crystal & symmetry & functional & result \\
\hline
AlCa3FeO12Si3 & Ia-3 & r2SCAN+U shifted to the HSE06 gap & long-wavelength limit of the optical refractive index n∞ 1.78; electronic contribution to the dielectric constant 3.16; n at 589 nm 1.80; Abbe number (νd) 41; photon energy at which the direct absorption coefficient reaches 1 μm⁻¹ 4.27 eV; computed absorption threshold measured from the band-gap energy 0.14 eV \\
Al2Br8CsRb & R-3 & r2SCAN+rVV10 shifted to the HSE06 gap & long-wavelength limit of the optical refractive index n∞ 1.70; electronic contribution to the dielectric constant 2.88; n at 589 nm 1.72; optical birefringence (λ → ∞) 0.002; optical birefringence at 589 nm 0.002; Abbe number (νd) 39 \\
SrZr4N6 & Cmcm & r2SCAN shifted to the HSE06 gap & long-wavelength limit of the optical refractive index n∞ 2.90; electronic contribution to the dielectric constant 8.41; n at 589 nm 3.21; optical birefringence (λ → ∞) 0.213; optical birefringence at 589 nm 0.345; photon energy at which the direct absorption coefficient reaches 1 μm⁻¹ 1.55 eV \\
Ag6ClF5 & C2/m & r2SCAN shifted to the HSE06 gap & long-wavelength limit of the optical refractive index n∞ 2.01; electronic contribution to the dielectric constant 4.06; n at 589 nm 2.11; optical birefringence (λ → ∞) 0.012; optical birefringence at 589 nm 0.029; photon energy at which the direct absorption coefficient reaches 1 μm⁻¹ 2.77 eV \\
Cs2F7Hg2 & P-1 & r2SCAN shifted to the HSE06 gap & long-wavelength limit of the optical refractive index n∞ 2.43; electronic contribution to the dielectric constant 5.90; optical birefringence (λ → ∞) 1.705; optical birefringence at 589 nm 1.298; photon energy at which the direct absorption coefficient reaches 1 μm⁻¹ 0.79 eV; computed absorption threshold measured from the band-gap energy 0.08 eV \\
C6H13CdNO9 & P21 & r2SCAN+rVV10 shifted to the HSE06 gap & long-wavelength limit of the optical refractive index n∞ 1.60; electronic contribution to the dielectric constant 2.55; n at 589 nm 1.61; optical birefringence (λ → ∞) 0.037; optical birefringence at 589 nm 0.039; Abbe number (νd) 61 \\
C12H14N2O4SZn & P-1 & r2SCAN+rVV10 shifted to the HSE06 gap & long-wavelength limit of the optical refractive index n∞ 1.77; electronic contribution to the dielectric constant 3.14; n at 589 nm 1.82; optical birefringence (λ → ∞) 0.354; optical birefringence at 589 nm 0.412; Abbe number (νd) 21 \\
BaCaSe4Sr2 & P2/m & r2SCAN+rVV10 shifted to the HSE06 gap & long-wavelength limit of the optical refractive index n∞ 2.20; electronic contribution to the dielectric constant 4.85; n at 589 nm 2.32; optical birefringence (λ → ∞) 0.003; optical birefringence at 589 nm 0.006; Abbe number (νd) 13 \\
Ba2F8Sn & C2/m & r2SCAN shifted to the HSE06 gap & long-wavelength limit of the optical refractive index n∞ 1.46; electronic contribution to the dielectric constant 2.12; n at 589 nm 1.46; optical birefringence (λ → ∞) 0.027; optical birefringence at 589 nm 0.028; Abbe number (νd) 87 \\
brannerite-type cobalt metavanadate & - & r2SCAN+U shifted to the HSE06 gap & long-wavelength limit of the optical refractive index n∞ 2.38; electronic contribution to the dielectric constant 5.66; n at 589 nm 2.52; optical birefringence (λ → ∞) 0.246; optical birefringence at 589 nm 0.300; Abbe number (νd) 12 \\
AuLaMgTe3 & P21/m & r2SCAN shifted to the HSE06 gap + SOC & long-wavelength limit of the optical refractive index n∞ 3.58; electronic contribution to the dielectric constant 12.8; n at 589 nm 4.05; optical birefringence (λ → ∞) 0.731; optical birefringence at 589 nm 0.336; photon energy at which the direct absorption coefficient reaches 1 μm⁻¹ 0.47 eV \\
C10H8Cl3NOS & P-1 & r2SCAN+rVV10 shifted to the HSE06 gap & long-wavelength limit of the optical refractive index n∞ 1.78; electronic contribution to the dielectric constant 3.16; n at 589 nm 1.81; optical birefringence (λ → ∞) 0.240; optical birefringence at 589 nm 0.263; Abbe number (νd) 30 \\